[r²SCAN+rVV10 with HSE06 band edges] P-3m1 SrMg2N2(0001)/F-43m CdTe(110) heterojunction: E_v(SrMg2N2) - E_v(CdTe) = -0.0661 eV, E_c(SrMg2N2) - E_c(CdTe) = 1.59 eV
[r²SCAN+rVV10 with HSE06 band edges] P21/m HfS3(001)/Fm-3m MgS(100) heterojunction: E_v(HfS3) - E_v(MgS) = -0.687 eV, E_c(HfS3) - E_c(MgS) = -2.58 eV
[r²SCAN+rVV10 with HSE06 band edges] Pnma SrCaSn(100)/Ibam Ba2ZnSb2(010) heterojunction: E_v(SrCaSn) - E_v(Ba2ZnSb2) = 0.196 eV, E_c(SrCaSn) - E_c(Ba2ZnSb2) = 0.200 eV
[r²SCAN+rVV10 with HSE06 band edges] Pnma NdRhO3(100)/I-42d ZnGeAs2(110) heterojunction (remark: 4f levels left out): E_v(NdRhO3) - E_v(ZnGeAs2) = -1.08 eV, E_c(NdRhO3) - E_c(ZnGeAs2) = 0.166 eV
[r²SCAN+rVV10 with HSE06 band edges] Cmc21 SrBi2Ta2O9(100) on I4/mcm SrS2(112): E_v(SrBi2Ta2O9) - E_v(SrS2) = -2.89 eV, E_c(SrBi2Ta2O9) - E_c(SrS2) = -1.53 eV
[r²SCAN+rVV10 with HSE06 band edges] P-3m1 CaMg2Sb2(0001) on F-43m SiGe(110), fit 2: E_v(CaMg2Sb2) - E_v(SiGe) = -0.167 eV, E_c(CaMg2Sb2) - E_c(SiGe) = -0.000721 eV
[r²SCAN+rVV10 with HSE06 band edges] P212121 Rb2S5(001)/Cmce P(010) heterojunction: E_v(Rb2S5) - E_v(P) = -0.793 eV, E_c(Rb2S5) - E_c(P) = 1.57 eV
[r²SCAN+rVV10 with HSE06 band edges] P4mm BaTiO3(110) on Imma NiFe2O4(100) [spinel (110)]: E_v(BaTiO3) - E_v(NiFe2O4) = -0.890 eV, E_c(BaTiO3) - E_c(NiFe2O4) = -0.118 eV
[r²SCAN+rVV10 with HSE06 band edges] F-43m CdS(111)B on R-3c Al2O3(0001), fit 2: E_v(CdS) - E_v(Al2O3) = 0.959 eV, E_c(CdS) - E_c(Al2O3) = -5.13 eV
[r²SCAN+rVV10 with HSE06 band edges] Fm-3m PbF2(111) on P21/m HfS3(001), fit 2: E_v(PbF2) - E_v(HfS3) = -0.784 eV, E_c(PbF2) - E_c(HfS3) = 2.71 eV
[r²SCAN+rVV10 with HSE06 band edges] Cmcm La3TaO7(110)/P-3m1 AgScSe2(0001) heterojunction: E_v(La3TaO7) - E_v(AgScSe2) = -1.69 eV, E_c(La3TaO7) - E_c(AgScSe2) = 1.88 eV
[r²SCAN+rVV10 with HSE06 band edges] C2/m Gd3BiO3(100)/Fm-3m MgSe(100) heterojunction (remark: 4f levels left out): E_v(Gd3BiO3) - E_v(MgSe) = 2.82 eV, E_c(Gd3BiO3) - E_c(MgSe) = 0.903 eV